First-principles data

HISS gives an interstitial rhodium atom in β-Si3N4 (net magnetization 1 μB (q = 0), 0 μB (q = -1)) a ΔQ (0/-1) of 5.01 amu^½ Å and a largest atomic displacement between the 0 and -1 charge states of 0.46 Å.